Calculated properties

Crystal, Symmetry, Method, Remark, Result
LiAgGa2S4, I-42m, HISS, -, lowest optical-branch frequency at the BZ center (negative for an imaginary mode) 66.76 cm^-1
Pb3Sn3S2Se4, P-3m1, rev-vdW-DF2, -, V/N 28.3 Å^3/atom
bcc aluminium, -, rSCAN, doubtful, average Fermi velocity 16.45 10⁵ m/s
LaSn2Sb, P4/mmm, HSE06, -, calculated band gap Eg 0.00 eV